formula  space group  case  functional  result
Mg5Ni  No. 123  -  DFT (r2SCAN)  lattice constant a 3.130 Å; lattice constant c 11.79 Å; density 2.591 g/cm³; mean distance to the nearest neighbour 2.885 Å
SnSb2Te4  No. 166  uniaxially strained by -0.5% along [1-100]  r²SCAN+rVV10  energy relative to the unstrained cell 0.153 meV/atom; uniaxial stress, positive in tension -0.272 GPa